Task: estimate the PBE result for tetragonal Sr3Ru2O7 (uniaxial strain ε = +1% along [100]) (remark: doubtful).
Answer: energy difference ΔE with respect to the unstrained lattice 0.950 meV atom⁻¹

Task: estimate the B3LYP result for w-BN.
Answer: calculated energy gap 7.26 eV
Measurements on BN (h-BN, P63/mmc) find a band gap of 5.9 eV (approximate).

Task: estimate the LDA result for trigonal ordered VS0.5Se1.5 (P3m1) ((0001) in-plane biaxial strain of -2%).
Answer: net magnetic moment μ 0.10 μ_B/atom

Q: What does PBE give for tetragonal Dy2CoTl8 (P4/mmm)?
A: The formation enthalpy is -0.06 eV atom⁻¹.

Q: What does PBE give for monoclinic K4AgAuBi2 (C2/m) ((100) in-plane biaxial strain of -0.5%)?
A: The directional harmonic mean hole mass ⟨1/mh*⟩⁻¹ is 1.163 m_0, the energy difference ΔE with respect to the unstrained lattice is 0.176 meV atom⁻¹ and the half-trace of the in-plane stress tensor (compression negative) is -0.114 GPa.

Q: What does PBE+D3(BJ) give for orthorhombic AuInH4 (Cmmm) (at 4.5 gigapascals)?
A: The electronic DOS in a window of about ±0.2 eV centered on the Fermi energy is 0.119 states/eV per atom.

Q: What does PBEsol give for ScZn2Se3F (P-6m2)?
A: The calculated smallest direct gap is 1.224 eV.

Task: estimate the PBE result for α-quartz SiO2.
Answer: calculated energy gap 6.10 eV
Experimentally, SiO2 (P3221) has a band gap of 9.0 eV (quartz, approximate).

Q: What does WC give for hexagonal Co3Ni (P-6m2)?
A: The electronic DOS in a window of about ±0.2 eV centered on the Fermi energy is 0.963 states/eV per atom, the mean magnitude of the group velocity on the Fermi surface is 3.034 10⁵ m/s, the spin polarization ratio near the Fermi energy is -67.15 % and the maximum site-projected spin moment is 1.661 μ_B.

Task: estimate the r2SCAN result for monoclinic Ga7BAs8 (Pm).
Answer: volume 21.4 Å3/atom

Q: What does PBEsol give for InGaSeTe (Fmmm) (-0.75% uniaxial strain along [010])?
A: The maximum first-shell Ga–neighbour separation r_max is 2.643 Å.

Task: estimate the HSE06 result for a 2D slab of MoTe2.
Answer: ionization energy 5.22 eV